formula & space group & case & measured & method & remark & result \\
\hline
ordered NaSbTe$_{0.5}$Se$_{1.5}$ & Pm & - & - & MACE-MPA-0+D3(BJ) (machine-learned potential) & - & bulk modulus 37 GPa \\
MoSiC$_2$ & P3m1 & (11-20) face, film 6.2 angstroms in thickness & - & PBE & - & surface energy 1.86 J/m² \\
scheelite-type zirconium orthogermanate & - & - & - & r²SCAN & doubtful: it includes the strain energy of another functional's geometry & formation energy -2.83 eV per atom \\
α-Sr2VO4 & I4/mmm & (001) surface, 6.3 Å film & - & PBEsol & - & density of states within about 0.2 eV of the Fermi level 0.393 states/eV per atom; spin polarisation near the Fermi level 83.96 %; largest spin moment on one atom 0.541 μB \\
Zr$_2$Ta$_5$C$_7$ & P-1 & - & - & PBE & - & density of states within about 0.4 eV of the Fermi level 0.286 states/eV per atom \\
niobium(IV) sulfide & - & neutral S antisite on the Nb site in a sheet, periodic cell with 36 atoms & - & LDA & doubtful & density of states within about 0.4 eV of the Fermi level 0.538 states/eV per atom \\
In5BN6 & P31m & Sn substituting for In (site 2 of 2), 1 in 15 & - & PBEsol & - & calculated widest gap near the Fermi level 0.249 eV; calculated gap between filled and empty levels 0.000 eV \\
ordered Ga$_{1.5}$Al$_{0.5}$NP & Cm & (010) face, film 7.0 angstroms in thickness & - & LDA & - & ionization potential 5.59 eV \\
NiVTe$_4$ & P2$_1$/m & - & - & PBEsol & - & density of states within about 0.4 eV of the Fermi level 0.602 states/eV per atom \\
calcium diiodide & Pnnm & neutral H interstitial defect, periodic cell with 24 atoms & - & r²SCAN & - & net spin moment of the cell 1 μB \\
In2SeS & R3m & - & - & HSE06@PBE & - & calculated band gap 0.97 eV \\
BiSbSe$_2$Te & - & substitutional I impurity at the Se site (next to 1 Bi and 2 Sb) in a sheet, 1/8 substitution & - & RPBE+D3 & doubtful & net spin moment of the cell 0.303 μB; largest spin moment on one atom 0.022 μB \\
sodium tetrathiophosphate & - & thin film exposing the (001) face, slab thickness of about 14 Å, surface indexed in the ordered cell & - & PBEsol & - & lattice constant a 6.920 Å; mean distance to the nearest neighbour 2.342 Å; height between the outermost atoms 12.89 Å \\
InPS$_4$ & I-4 & neutral In antisite on the P site, 30-atom cell, μ$_i$ = μ$_i$(pure element) & - & MACE-MPA-0 (machine-learned potential) & - & formation energy 2.04 eV \\
AuScO$_2$ & P6$_3$/mmc & (10-10) face, film 8.4 angstroms in thickness & - & MACE-MPA-0 (machine-learned potential) & - & surface energy 0.80 J/m² \\
Sr$_7$Mg & P-6m2 & - & - & LDA & doubtful & density of states within about 0.4 eV of the Fermi level 1.020 states/eV per atom \\
ordered Mg$_{0.5}$Zn$_{0.5}$F$_2$ & I4$_1$md & - & Mg0.5Zn0.5F2 (phase not stated): refractive index = 1.41 (single crystal, at 589 nm, along c) & PBEsol & - & mean electronic relative permittivity 2.266; long-wavelength refractive index (mean over directions) 1.506; birefringence (extraordinary less ordinary index) 0.020 \\
YAlO3 & R-3c & - & YAlO3 (orthorhombic perovskite, Pnma): density = 5.35 g/cm³ & PBEsol & - & lattice constant a 5.261 Å; lattice constant c 12.61 Å; density 5.405 g/cm³; mean distance to the nearest neighbour 1.957 Å; shortest distance between two atoms 1.890 Å \\
wurtzite boron nitride & - & (10-10) face, film 4.4 angstroms in thickness & BN (cubic, F-43m): electron affinity = -0.3 eV & revPBE & - & electron affinity 1.05 eV \\
Ga2TeSe & P-6m2 & neutral Te vacancy, 32-atom cell, from the pure elements & - & PBE+D3(BJ) & - & formation energy 2.21 eV \\
ordered Mg$_{0.5}$Zn$_{0.5}$O & Cm & substitutional Cd impurity at the Mg site (site 2 of 3), 1/6 substitution & Mg0.5Zn0.5O (alloy): band gap = 4.5 eV (film) & HSE06@PBE & - & calculated widest gap near the Fermi level 3.232 eV; calculated gap between filled and empty levels 3.232 eV \\
CsRb$_4$Ca$_2$As$_3$ & I4/mmm & neutral As monovacancy (4-fold site), periodic cell with 30 atoms & - & LDA & doubtful: a missing or small moment may come from starting with too little spin, or none & net spin moment of the cell 0.000 μB; largest spin moment on one atom 0.000 μB \\
ordered K$_{0.5}$Na$_{0.5}$BrF$_4$ & I422 & neutral Br monovacancy, 24-atom cell, μ$_i$ = μ$_i$(pure element) & - & MACE-MPA-0+D3(BJ) (machine-learned potential) & - & formation energy 4.05 eV \\
Fe$_2$CoPt & Cmcm & (001) face, film 8.1 angstroms in thickness & - & WC & - & density of states within about 0.2 eV of the Fermi level 0.761 states/eV per atom; spin polarisation near the Fermi level -55.33 %; largest spin moment on one atom 3.118 μB \\